DFT results

According to r2SCAN, the (01-12) surface of BaGdZn2Ge2 in P-3m1 has a specific surface energy of 0.78 J m⁻².

At the r2SCAN+rVV10 level, the (110) facet of Ca$_3$Bi$_2$O in #55 shows a specific surface energy of 0.61 J m⁻².

According to r2SCAN, the (021) facet of O-phase Ti$_2$NbAl has a specific surface energy of 2.32 J m⁻².

According to r2SCAN, the (010) facet of Fe$_5$Co in #65 has a specific surface energy of 2.60 J m⁻².

At the r2SCAN level, the (210) facet of Zr$_4$TaAl$_3$ in #140 shows a specific surface energy of 1.94 J m⁻².

According to r2SCAN+rVV10, the (01-12) surface of Be2SiO4 in R-3 has a specific surface energy of 1.62 J m⁻².

At the r2SCAN+rVV10 level, the (100) surface of Al2AsP in P-4m2 shows a specific surface energy of 1.07 J m⁻².

At the r2SCAN+U level, the (001) facet of ZnFeRhO$_4$ in #74 (remark: may be polar) shows a specific surface energy of 1.59 J m⁻².

At the r2SCAN level, the (112) surface of MgIn2SnN4 in I-42m (remark: may be polar) shows a specific surface energy of 1.64 J m⁻².

According to r2SCAN, the (001) facet of Li$_4$Ca$_3$Si$_2$N$_6$ in #12 has a specific surface energy of 1.16 J m⁻².

According to r2SCAN, the (001) surface of HfWN2 in P4/mmm (remark: perhaps lowered by a distortion) has a specific surface energy of 1.30 J m⁻².

According to r2SCAN+rVV10, the (100) surface of AgInI4 in I-4 has a specific surface energy of 0.18 J m⁻².

At the r2SCAN+U level, the (10$\bar{1}$7) facet of rhombohedral LaCuO$_3$ (remark: may be polar) shows a specific surface energy of 1.38 J m⁻².

At the r2SCAN level, the (010) facet of CsAsCl$_4$ in #4 shows a specific surface energy of 0.11 J m⁻².

According to r2SCAN, the (012) facet of Na$_2$ZrGe$_2$O$_7$ in #2 has a specific surface energy of 0.95 J m⁻².

At the r2SCAN+rVV10 level, the (001) surface of InAsS in Pnma shows a specific surface energy of 0.21 J m⁻².

According to r2SCAN+rVV10, the (112) facet of AgCdInS$_3$ in #8 has a specific surface energy of 0.58 J m⁻².

At the r2SCAN level, the (101) facet of Sm$_2$Ru$_5$Ga$_9$ in #139 shows a specific surface energy of 1.70 J m⁻².

According to r2SCAN+rVV10, the (10$\bar{1}$7) facet of KYTe$_2$ in #166 has a specific surface energy of 0.46 J m⁻².

At the r2SCAN level, the (211) surface of Rb2HgSnSe4 in I-42m shows a specific surface energy of 0.32 J m⁻².

At the r2SCAN+U level, the (011) facet of MnGa$_2$F$_6$ in #62 shows a specific surface energy of 0.38 J m⁻².

According to r2SCAN, the (111) facet of Ca$_3$GaN in #221 has a specific surface energy of 0.80 J m⁻².

According to r2SCAN, the (30$\bar{3}$1) facet of ThNi$_5$ in #191 has a specific surface energy of 2.15 J m⁻².

According to r2SCAN, the (100) facet of Co$_3$InN in #221 has a specific surface energy of 1.35 J m⁻².

According to r2SCAN, the (110) facet of BaLa$_2$Se$_4$ in #122 has a specific surface energy of 0.63 J m⁻².

At the r2SCAN level, the (10$\bar{1}$2) facet of MnFeGe in #164 shows a specific surface energy of 1.30 J m⁻².

According to r2SCAN, the (211) facet of yttrium borate (YBO$_3$) in #62 has a specific surface energy of 0.97 J m⁻².

At the r2SCAN level, the (021) facet of Ag$_3$P$_{11}$ in #8 (remark: may be polar) shows a specific surface energy of 0.52 J m⁻².

At the r2SCAN level, the (110) facet of RhZn$_7$ in #225 shows a specific surface energy of 1.05 J m⁻².

According to r2SCAN, the (10$\bar{1}$0) facet of WC-type ZrSe has a specific surface energy of 1.49 J m⁻².

At the r2SCAN level, the (01$\bar{1}$2) facet of ZrNb$_7$ in #166 shows a specific surface energy of 2.06 J m⁻².

According to r2SCAN, the (21$\bar{3}$4) facet of Gd$_3$InO$_6$ in #148 has a specific surface energy of 1.24 J m⁻².